the aqueous reaction HF + H8OSi4 (SMILES O[SiH]1[SiH2][SiH2][SiH2]1) → SiHF(OH)(SiH2SiH2SiH3) (undissociated species, c = 1 mol/L, pure H2O as implicit solvent only) was studied in DLPNO-CCSD(T)/CBS//B3LYP-D4 plus ωB97M-V/SMD solvation (remark: checked against only a few measurements; the continuum hydrates HF too weakly), where its free-energy change ΔG from reactants to products at 25 °C equals -155.7 kJ mol⁻¹.

Within ωB97M-V/C-PCM//B3LYP-D4, the HF + Si(OH)3(OSiF3) reaction yielding SiF3(OH) + SiF(OH)3 in water (undissociated species, c = 1 mol/L, pure H2O as implicit solvent only) (remark: checked against only a few measurements) is found to have a free-energy change ΔG from reactants to products at 25 °C of -31.2 kJ mol⁻¹.